compound	symmetry	method	result
NaSrCa2Nb4O12	Pm	r²SCAN	spectral width of the transparent region above the lowest plasmon frequency 2.61 eV; width of the hyperbolic energy window 0.00 eV; chroma 45; CIE 1976 lightness (L*) 25; a* (redness/greenness) 45; CIE b* -4
tetragonal BeIn2Te4	I-4	r²SCAN	modulus of rigidity (G) 19 GPa; Young's modulus 47 GPa